Computed values

When La_Al-H_i in corundum (Al2O3) (charge 0, spin 1/2, about C1 symmetry, nucleus: Al with 6 O at 1.86 to 1.98 Å and 1 H at 1.90 Å, 1.9 Å from the atom with the most spin) is calculated with DD-PBE0 on HSE06 geometries (remark: this charge is never the stable one; the isotropic part lacks core polarization), the isotropic ²⁷Al hyperfine coupling a is -30.5 MHz and the axial ²⁷Al hyperfine coupling b (A∥ = a + 2b) is 3.35 MHz.

When B_Al-Sc_Al in wurtzite AlN (P63mc) (charge -1, spin 1/2, about C1 symmetry, nucleus: Al with 4 N at 1.90 to 1.94 Å, 2.84 Å from the atom with the most spin) is calculated with DD-PBE0 on HSE06 geometries (remark: the isotropic part lacks core polarization), the isotropic ²⁷Al hyperfine coupling a is 24.1 MHz and the axial ²⁷Al hyperfine coupling b (A∥ = a + 2b) is 7.91 MHz.